DFT results

r2SCAN+rVV10 with HSE06 band edges predicts that cubic V3Ge(111) on a hexagonal MoSe2(0001) substrate (remark: this method failed a lab check: a barrier's change between two metals on one substrate) has a Schottky barrier Φ_n of 0.64 eV and a Schottky barrier Φ_p of 0.76 eV.

r2SCAN+rVV10 with HSE06 band edges gives P21/m HfTe3(001) on R-3c AlF3(11-20) (remark: this method failed a lab check: a barrier's change between two metals on one substrate) a Schottky barrier Φ_n of 2.10 eV and a Schottky barrier Φ_p of 8.64 eV.